DFT results

[Cr(NH3)2(H2O)4]³⁺ dissolved in water, spin-3/2 octahedral complex
functional: ωB97M-V/SMD//B3LYP-D4 with 12 explicit outer waters
net IAO charge on the outer-sphere waters: 0.78 e

aqueous [Si(C3H5O3)(OH)3], tetrahedral, singlet, ligand bound by 1 alcohol O, protonated at carboxyl O; ligand, in any protonation state: L-lactate
functional: ωB97M-V/SMD//B3LYP-D4 with 12 explicit outer waters
net IAO charge on the outer-sphere waters: 0.10 e

[Hf(H2NSO3)(OH)3(H2O)2](aq), octahedral, singlet, ligand bound by 1 sulfuryl O; ligand, in any protonation state: sulfamate
functional: ωB97M-V/SMD//B3LYP-D4 with 12 explicit outer waters
net IAO charge on the outer-sphere waters: -0.02 e

[Ti(C4H5O4)(OH)3(H2O)](aq), octahedral, singlet, ligand bound by 2 carboxyl O, protonated at carboxyl O; ligand, in any protonation state: succinate
functional: ωB97M-V/SMD//B3LYP-D4 with 12 explicit outer waters
net IAO charge on the outer-sphere waters: 0.12 e

dication [Ru(C2H8N2)(OH)(H2O)3]²⁺ in water, octahedral, doublet, ligand bound by 2 amine N; ligand, in any protonation state: ethylenediamine
functional: ωB97M-V/SMD//B3LYP-D4 with 12 explicit outer waters
net IAO charge on the outer-sphere waters: 0.40 e

aqueous [Y(C2H5O7P2)(OH)(H2O)6]⁻, dodecahedral, singlet, ligand bound by 1 phosphoryl O, protonated at alcohol O and phosphoryl O; ligand, in any protonation state: 1-hydroxyethane-1,1-diphosphonate
functional: ωB97M-V/SMD//B3LYP-D4 with 12 explicit outer waters
net IAO charge on the outer-sphere waters: -0.45 e

[Co(C5H7O2)(OH)(H2O)3](aq), octahedral, quartet, ligand bound by 2 carbonyl O; ligand, in any protonation state: acetylacetonate
functional: ωB97M-V/SMD//B3LYP-D4 with 12 explicit outer waters
net IAO charge on the outer-sphere waters: -0.17 e

aqueous [Al(SO3)(H2O)5]⁺ ion, octahedral, singlet, ligand bound by 1 O; ligand, in any protonation state: sulfite
functional: ωB97M-V/SMD//B3LYP-D4 with 12 explicit outer waters
net IAO charge on the outer-sphere waters: 0.50 e

aqueous [Cr(C2H7NO)(H2O)5]³⁺, octahedral, quartet, ligand bound by 1 alcohol O, protonated at amine N; ligand, in any protonation state: ethanolamine
functional: ωB97M-V/SMD//B3LYP-D4 with 12 explicit outer waters
net IAO charge on the outer-sphere waters: 0.73 e

aqueous [VF3(H2O)3]⁺ ion, octahedral coordination, spin doublet
functional: ωB97M-V/SMD//B3LYP-D4 with 12 explicit outer waters
net IAO charge on the outer-sphere waters: 0.59 e

aqueous [CoCl2(H2O)4]⁺ ion, octahedral structure, 2S + 1 = 1
functional: ωB97M-V/SMD//B3LYP-D4 with 12 explicit outer waters
net IAO charge on the outer-sphere waters: 0.60 e

aqueous [Cu(CH3O3S)(H2O)5]⁺ ion, octahedral, doublet, ligand bound by 1 sulfuryl O; ligand, in any protonation state: methanesulfonate
functional: ωB97M-V/SMD//B3LYP-D4 with 12 explicit outer waters
net IAO charge on the outer-sphere waters: 0.38 e

[WF5(H2O)](aq), octahedral coordination, spin doublet
functional: ωB97M-V/SMD//B3LYP-D4 with 12 explicit outer waters
remark: a species often fell apart among outer waters
net IAO charge on the outer-sphere waters: 0.28 e

aqueous [TiO(C2H6O7P2)(H2O)3], octahedral, singlet, ligand bound by 2 phosphoryl O, protonated at alcohol O and phosphoryl O ×2; ligand, in any protonation state: 1-hydroxyethane-1,1-diphosphonate
functional: ωB97M-V/SMD//B3LYP-D4 with 12 explicit outer waters
net IAO charge on the outer-sphere waters: 0.26 e

aqueous [InF2(OH)(H2O)3], octahedral, singlet
functional: ωB97M-V/SMD//B3LYP-D4 with 12 explicit outer waters
net IAO charge on the outer-sphere waters: 0.14 e

aqueous [Ni(C2H3O3)(H2O)4]⁺ ion, octahedral, triplet, ligand bound by 1 alcohol OH and 1 carboxyl O, protonated at coordinated alcohol O; ligand, in any protonation state: glycolate
functional: ωB97M-V/SMD//B3LYP-D4 with 12 explicit outer waters
net IAO charge on the outer-sphere waters: 0.32 e

dication [Al(C5H7O2)(H2O)4]²⁺ in water, octahedral, singlet, ligand bound by 2 carbonyl O; ligand, in any protonation state: acetylacetonate
functional: ωB97M-V/SMD//B3LYP-D4 with 12 explicit outer waters
net IAO charge on the outer-sphere waters: 0.64 e

[Y(C6H5O7)(H2O)5](aq), dodecahedral, singlet, ligand bound by 1 alcohol OH and 2 carboxyl O, protonated at coordinated alcohol O; ligand, in any protonation state: citrate
functional: ωB97M-V/SMD//B3LYP-D4 with 12 explicit outer waters
net IAO charge on the outer-sphere waters: 0.20 e

dication [Zn(C2H8N2)2(H2O)2]²⁺ in water, octahedral, singlet, ligand bound by 4 amine N; ligand, in any protonation state: ethylenediamine
functional: ωB97M-V/SMD//B3LYP-D4 with 12 explicit outer waters
net IAO charge on the outer-sphere waters: 0.26 e

aqueous [Cu(CH3O3S)(H2O)3], roughly tetrahedral, singlet, ligand bound by 1 sulfuryl O; ligand, in any protonation state: methanesulfonate
functional: ωB97M-V/SMD//B3LYP-D4 with 12 explicit outer waters
net IAO charge on the outer-sphere waters: 0.02 e

[Ni(H3SiO4)2(H2O)4](aq), octahedral, triplet, ligand bound by 1 O and 1 OH, protonated at O ×5 and coordinated O; ligand, in any protonation state: silicate
functional: ωB97M-V/SMD//B3LYP-D4 with 12 explicit outer waters
net IAO charge on the outer-sphere waters: 0.14 e

dication [Au(NO3)(H2O)3]²⁺ in water, square planar, singlet, ligand bound by 1 O; ligand, in any protonation state: nitrate
functional: ωB97M-V/SMD//B3LYP-D4 with 12 explicit outer waters
net IAO charge on the outer-sphere waters: 0.84 e

dication [GaBr(H2O)5]²⁺ in water, octahedral structure, 2S + 1 = 1
functional: ωB97M-V/SMD//B3LYP-D4 with 12 explicit outer waters
net IAO charge on the outer-sphere waters: 0.80 e

aqueous [Mn(NH3)6]²⁺, octahedral, sextet
functional: ωB97M-V/SMD//B3LYP-D4 with 12 explicit outer waters
net IAO charge on the outer-sphere waters: 0.13 e